amorphous InGaZnO4 of low density (5.53 g/cm³), O atom (bonded to 2 Ga and 1 Zn; 2.89 Å from the defect) at interstitial H (charge -1; as H on metal; nearest metals Ga at 1.5 Å, Ga at 2.5 Å, Ga at 2.6 Å, Zn at 3.2 Å and Ga at 3.4 Å) by HSE06 on r²SCAN geometries (remark: such values missed their lab check; a learned potential made the glass; usually not the lowest form at this charge; includes a lasting rearrangement of the glass) → quadrupole coupling C_Q of ¹⁷O 6.34 MHz
amorphous gallium zinc oxide with an atomic Ga:Zn ratio of 2:1, O atom (neighbours Ga at 1.79 Å (which has 4 O), Ga at 1.98 Å (5 O), Ga at 1.98 Å (5 O); 2.69 Å from the defect) at interstitial H (charge -1; as H on metal; nearest metals Ga at 1.7 Å, Ga at 1.8 Å, Ga at 3.2 Å, Ga at 3.3 Å and Ga at 3.6 Å) by LAK on r²SCAN geometries (remark: such values missed their lab check; a learned potential made the glass; usually not the lowest form at this charge; includes a lasting rearrangement of the glass) → quadrupole coupling C_Q of ¹⁷O 4.90 MHz, field-gradient asymmetry η 0.73
amorphous Ga-Zn oxide (Ga:Zn = 1:2), O atom (bonded to 1 Ga and 2 Zn; 2.79 Å from the defect) at an O vacancy holding one H (charge -1; as H on metal; the missing O was bonded to 2 Ga and 1 Zn; nearest metals Ga at 1.6 Å, Ga at 1.7 Å, Zn at 2.1 Å, Zn at 2.6 Å and Zn at 3.5 Å) by DFT (r2SCAN) (remark: such values missed their lab check; a learned potential made the glass; metals trap two of the electrons, and in HSE06 such forms are almost never as stable as charge +1) → quadrupole coupling C_Q of ¹⁷O 4.75 MHz, field-gradient asymmetry η 0.81
amorphous In-Ga oxide (In:Ga = 1:2), O atom (bonded to 2 In and 1 Ga; 3.99 Å from the defect) at an O vacancy holding one H (charge -1; as H on metal; the missing O was bonded to 4 Ga; nearest metals Ga at 1.7 Å, Ga at 2.0 Å, Ga at 2.2 Å, Ga at 2.2 Å and Ga at 3.3 Å) by DFT (r2SCAN) (remark: such values missed their lab check; a learned potential made the glass; it may ionize in a larger cell; metals trap two of the electrons, and in HSE06 such forms are almost never as stable as charge +1) → quadrupole coupling C_Q of ¹⁷O 6.30 MHz, field-gradient asymmetry η 0.12